Computed values

Crystal, Space group, Case, Functional, Remark, Result
InAl3As4, P-43m, "germanium incorporated on the arsenic sublattice (GeAs), an ordered alloy", DD-RSH-CAM, this method missed its lab check on levels, emission linewidth at room temperature for electron capture by the 0 charge state 0.30 eV
monoclinic hafnia, -, "defect pair of carbon incorporated on the oxygen sublattice and an oxygen-site vacancy (CO–VO), on the O site with 4 Hf neighbours at a mean 2.20 Å and the O site with 3 Hf neighbours at a mean 2.08 Å, net spin 0 μB at charge +2 and 1 μB at charge +1, in a metastable form at charge +1", HSE06 hybrid DFT, it has rearranged away from the named sites; one charge is never the lowest (negative U); such energies were too low in their lab check, vertical emission energy for radiative capture of an electron by the defect in charge state +2 0.14 eV; vertical photoionisation energy for electron release from charge state +1 2.65 eV
zirconium mononitride, Fm-3m, "freestanding NW (wire axis ∥ [110], D = 1.07 nm), 24 atoms per repeat, as Zr12N12, 300 K, current along the wire, by projection on atomic spheres", r2SCAN meta-GGA, "magnetic here, unlike the bulk, perhaps spuriously", G_undercoordinated/G_total (ballistic) 59.0 %
"SiCl3OC(CH3)(CHC(CH3)(O))(a) → SiCl2OC(CH3)(CHC(CH3)(O))(a) + Cl(a) over NiSi(010) (Ni/Si-terminated, axes b < a < c)", -, -, harmonic transition-state theory on rev-vdW-DF2, "this method missed its lab check on barriers; a lower, chelated state may have been missed", log10 of the forward rate coefficient in s⁻¹ at 200 °C 5.9; log10 of the forward rate coefficient in s⁻¹ at 300 °C 7.1; log10 of the forward rate coefficient in s⁻¹ at 400 °C 8.0
"Si(100)-(2×1), with one F on each dimer atom", -, "etch step CF3(g) → CF3 (on the site's neighbour Si), with none of the surface's bonds parted (the first reaction of CF3• near the Si-Si back bond of (*Si)2(*SiF)SiF), 1.18 nm² cell", r2SCAN+rVV10, -, newly formed Si–C bond distance in the product state 2.00 Å
bare Ag(111), -, "ordered monolayer of the carboxylic acid C8H8O2 (R-COOH → RCOO* + ½ H2, R = benzyl), 3.97 molecules per nm², 2 per cell", r2SCAN+rVV10 on rev-vdW-DF2 geometries, this kind of calculation missed its lab check; such changes were mostly too negative, ΔΦ -0.05 eV
"one F atom on free-standing monolayer 1H-WSe2 with two Se vacancies, one in each face and as close as they can be", -, -, transition-state theory on HSE06-D3(BJ) on r2SCAN+rVV10 geometries, "not checked against measurements; bonds of the sheet break open; only between two bound sites, not for getting free; leaving the opening costs more; rough, by a factor of ten or more; no tunnelling", log_10[k(25 °C)/s⁻¹] for crossing the sheet-penetration barrier from the site where it lands -21.8; log_10[k(400 °C)/s⁻¹] for crossing the sheet-penetration barrier from the site where it lands -2.5
"indium gallium oxide (amorphous, 1 In per 2 Ga)", -, "O atom (bonded to 3 In; 3.01 Å from the defect) at an O vacancy holding one H (charge +1; as H on metal; the missing O was bonded to 3 Ga; nearest metals Ga at 1.6 Å, Ga at 2.8 Å, Ga at 2.9 Å, In at 3.1 Å and Ga at 3.5 Å)", r2SCAN meta-GGA, such values missed their lab check; a learned potential made the glass, C_Q(¹⁷O) 5.70 MHz; quadrupolar asymmetry 0.59
"indium gallium oxide (amorphous, 1 In per 1 Ga)", -, "O atom (neighbours In at 2.07 Å (which has 6 O), In at 2.16 Å (6 O), In at 2.19 Å (5 O), In at 2.21 Å (5 O)), defect-free, quenched sample 7, 1 eV broadening, energy scale calibrated to ZnO's measured peak", r2SCAN with a full core hole, not checked against measurements; a learned potential made the glass, "O K-edge XANES peak height (absolute cross section, peak 1 of 2) 1.17 Mb; O K-edge XAS peak cross-section (peak 2 of 2) 0.83 Mb"
α-aluminum oxide, R-3c, "defect pair of germanium incorporated on the aluminum sublattice and lanthanum incorporated on the aluminum sublattice (GeAl–LaAl), charge +2, spin 1/2, about C1 symmetry, nucleus: O with 3 Al at 1.87 to 1.94 Å, 1 O at 2.09 Å and 1 La at 2.21 Å, 2.09 Å from the atom with the most spin", DD-PBE0 on HSE06 geometries, -, isotropic ¹⁷O HFCC -82.5 MHz; anisotropic part b of the ¹⁷O hyperfine interaction (A∥ = a_iso + 2b) -60.9 MHz; ¹⁷O quadrupole coupling constant -5.34 MHz; net spin within the atom's Voronoi cell 0.351 electrons
zinc-blende BP, F-43m, Ag on B's site, HSE06 hybrid DFT, -, luminescence band width at room temperature for capture of a hole by the defect with charge -1 0.23 eV
freestanding 10-cation-layer (010) slab cleaved from bulk C2/m β-Ga2O3, -, "indexed on a 12.2 × 3.0 × 5.8 Å cell, at -2% biaxial strain, bare", r2SCAN on r2SCAN+rVV10 geometries, not checked against measurements, "surface energy (mean of both faces, relative to the equally strained crystal) 1.51 J/m2; energy relative to the bulk β (C2/m) phase without strain 344.7 meV per cation"
amorphous indium gallium zinc oxide with an atomic ratio of In:Ga:Zn = 1:1:2, -, "O atom (bonded to 1 In, 1 Ga and 2 Zn; 3.57 Å from the defect) at an O vacancy (charge +2; the missing O was bonded to 2 In and 2 Zn; nearest metals Zn at 2.3 Å, In at 2.3 Å, In at 2.3 Å, Zn at 2.8 Å and Zn at 3.2 Å)", LAK on r2SCAN geometries, such values missed their lab check; a learned potential made the glass, C_Q(¹⁷O) 3.74 MHz
"aqueous cleavage of the Si-H bond of SiH-H on an edge of a ten-atom cage cut from silicon and capped with H, as on a (100) face (a cluster model of silicon) by water (helped by NH3)", -, "3 further explicit waters, etchant at 1 mol/L, associative path", ωB97M-V/C-PCM//B3LYP-D4, this method missed its lab check, "overall free-energy barrier ΔG‡ (25 °C, largest climb from the reactants or any earlier minimum) 100.9 kJ mol⁻¹; log10 of the Eyring rate constant per bond (s⁻¹) at 25 °C and 1 M etchant -4.9"
surface reaction HCOOH(ad) → CHOH(ad) + O(ad) on ethylbenzene-modified Mo(321) (1.2 molecules nm⁻²), -, "1.67 nm² cell, PhEt: ethylbenzene", rev-vdW-DF2, this method missed its lab check on clean surfaces' barriers; any barrier to entering the layer is left out, TS energy vs. gas-phase reactant -1.41 eV
"gallium zinc oxide (amorphous, 1 Ga per 1 Zn)", -, "12 O atoms (those within 4 Å of the defect) at interstitial H (charge -1; as H on metal; nearest metals Ga at 1.6 Å, Ga at 2.5 Å, Zn at 2.7 Å, Ga at 2.8 Å and Zn at 3.0 Å)", r2SCAN meta-GGA, "not checked against measurements; a learned potential made the glass; usually not the lowest form at this charge; includes a lasting rearrangement of the glass; without the cell's charged background, about 0.2 eV higher per unit of positive charge", average initial-state O 1s BE shift vs. the same atoms in the defect-free cell -0.13 eV